compound	case	theory	remark	d(Si–N) of the new bond in the product [Å]
methylated amorphous SiO2 as a model for SiOCH, with 2.8 Si–CH3 nm⁻² and 1.4 OH nm⁻²	reaction OH* + imidazole → N2C3H3* + H2O, 1.45 nm² supercell	r²SCAN+rVV10	one patch of a glass that a learned potential made; the slab may have a lower form	1.73